DFT results

We ran PBEsol+DMFT on a freestanding sheet of SnMoS4 (+0.8% biaxial strain in its plane) and found that its maximum long-time d-shell magnetic moment in the paramagnetic phase is 0.068 μ_B and its largest unscreened (instantaneous) d-shell local moment is 1.772 μ_B.
When CoSe2 [#12] (at 9 GPa) is calculated with PBEsol+DMFT, the maximum long-time d-shell magnetic moment in the paramagnetic phase is 0.173 μ_B, the largest unscreened (instantaneous) d-shell local moment is 1.362 μ_B and the quasiparticle mass enhancement is 1.292.
We ran PBEsol+DMFT on RhCo2Ni [#25] and found that its maximum long-time d-shell magnetic moment in the paramagnetic phase is 0.906 μ_B, its largest unscreened (instantaneous) d-shell local moment is 1.672 μ_B and its quasiparticle mass enhancement is 2.193.
When CrV2MoN4 [#164] (+1% biaxial strain in the (0001) plane) is calculated with PBEsol+DMFT, the maximum long-time d-shell magnetic moment in the paramagnetic phase is 0.722 μ_B, the largest unscreened (instantaneous) d-shell local moment is 2.002 μ_B and the quasiparticle mass enhancement is 1.537.
We ran PBEsol+DMFT on inverse Heusler Ti2FeGa and found that its maximum long-time d-shell magnetic moment in the paramagnetic phase is 0.512 μ_B, its largest unscreened (instantaneous) d-shell local moment is 1.822 μ_B and its quasiparticle mass enhancement is 1.400.
We ran PBEsol+DMFT on CoGe4 [#152] and found that its maximum long-time d-shell magnetic moment in the paramagnetic phase is 0.000 μ_B, its largest unscreened (instantaneous) d-shell local moment is 1.363 μ_B and its quasiparticle mass enhancement is 1.107.
We ran PBEsol+DMFT on La2PdZnAs2O2 [#115] and found that its maximum long-time d-shell magnetic moment in the paramagnetic phase is 0.057 μ_B, its largest unscreened (instantaneous) d-shell local moment is 0.768 μ_B and its quasiparticle mass enhancement is 1.024.
When MnP-type VS is calculated with PBEsol+DMFT, the maximum long-time d-shell magnetic moment in the paramagnetic phase is 0.461 μ_B, the largest unscreened (instantaneous) d-shell local moment is 1.905 μ_B and the quasiparticle mass enhancement is 1.547.
We ran PBEsol+DMFT on Hf2FeIr [P4/mmm] and found that its maximum long-time d-shell magnetic moment in the paramagnetic phase is 0.804 μ_B, its largest unscreened (instantaneous) d-shell local moment is 1.820 μ_B and its quasiparticle mass enhancement is 2.003.
We ran PBEsol+DMFT on Rh6IrPt [#123] and found that its maximum long-time d-shell magnetic moment in the paramagnetic phase is 0.148 μ_B, its largest unscreened (instantaneous) d-shell local moment is 1.319 μ_B and its quasiparticle mass enhancement is 1.179.
When SnTaNbTe6 [#8] is calculated with PBEsol+DMFT, the maximum long-time d-shell magnetic moment in the paramagnetic phase is 0.121 μ_B, the largest unscreened (instantaneous) d-shell local moment is 1.736 μ_B and the quasiparticle mass enhancement is 1.023.
When Co5Cu3 [R-3m] (+1.5% biaxial strain in the (0001) plane) is calculated with PBEsol+DMFT, the maximum long-time d-shell magnetic moment in the paramagnetic phase is 1.113 μ_B, the largest unscreened (instantaneous) d-shell local moment is 1.673 μ_B and the quasiparticle mass enhancement is 2.706.
We ran PBEsol+DMFT on CuAl2O4 spinel (+1% uniaxial strain along [001], other dimensions held) and found that its maximum long-time d-shell magnetic moment in the paramagnetic phase is 0.947 μ_B and its largest unscreened (instantaneous) d-shell local moment is 0.975 μ_B.
We ran PBEsol+DMFT on Si3CoPt4 [#12] and found that its maximum long-time d-shell magnetic moment in the paramagnetic phase is 0.286 μ_B, its largest unscreened (instantaneous) d-shell local moment is 1.379 μ_B and its quasiparticle mass enhancement is 1.281.
When V4WC4N [R-3m] is calculated with PBEsol+DMFT, the maximum long-time d-shell magnetic moment in the paramagnetic phase is 0.225 μ_B, the largest unscreened (instantaneous) d-shell local moment is 1.762 μ_B and the quasiparticle mass enhancement is 1.230.
We ran PBEsol+DMFT on TiCo4Al3 [#139] (at 6 GPa) and found that its maximum long-time d-shell magnetic moment in the paramagnetic phase is 0.236 μ_B, its largest unscreened (instantaneous) d-shell local moment is 1.581 μ_B and its quasiparticle mass enhancement is 1.464.
When FePd5 [#123] is calculated with PBEsol+DMFT, the maximum long-time d-shell magnetic moment in the paramagnetic phase is 2.924 μ_B and the largest unscreened (instantaneous) d-shell local moment is 3.061 μ_B.
We ran PBEsol+DMFT on Ti2TaCu6 [#191] (at 4.5 GPa) and found that its maximum long-time d-shell magnetic moment in the paramagnetic phase is 0.153 μ_B, its largest unscreened (instantaneous) d-shell local moment is 1.661 μ_B and its quasiparticle mass enhancement is 1.129.
When Cr5Ir [#123] is calculated with PBEsol+DMFT, the maximum long-time d-shell magnetic moment in the paramagnetic phase is 0.985 μ_B, the largest unscreened (instantaneous) d-shell local moment is 2.302 μ_B and the quasiparticle mass enhancement is 1.679.
When Ti2Cu3 [#129] (+1.2% biaxial strain in the (001) plane) is calculated with PBEsol+DMFT, the maximum long-time d-shell magnetic moment in the paramagnetic phase is 0.356 μ_B, the largest unscreened (instantaneous) d-shell local moment is 1.698 μ_B and the quasiparticle mass enhancement is 1.382.
When ZrV2N [#129] is calculated with PBEsol+DMFT, the maximum long-time d-shell magnetic moment in the paramagnetic phase is 0.392 μ_B, the largest unscreened (instantaneous) d-shell local moment is 1.916 μ_B and the quasiparticle mass enhancement is 1.327.
We ran PBEsol+DMFT on V2GaC MAX phase and found that its maximum long-time d-shell magnetic moment in the paramagnetic phase is 0.125 μ_B, its largest unscreened (instantaneous) d-shell local moment is 1.794 μ_B and its quasiparticle mass enhancement is 1.209.
We ran PBEsol+DMFT on corundum-type V2O3 [#167] (+1% uniaxial strain along [11-20]) and found that its maximum long-time d-shell magnetic moment in the paramagnetic phase is 1.636 μ_B, its largest unscreened (instantaneous) d-shell local moment is 2.062 μ_B and its quasiparticle mass enhancement is 4.878.
When Mn5Au [Cmmm] is calculated with PBEsol+DMFT, the maximum long-time d-shell magnetic moment in the paramagnetic phase is 3.656 μ_B and the largest unscreened (instantaneous) d-shell local moment is 3.777 μ_B.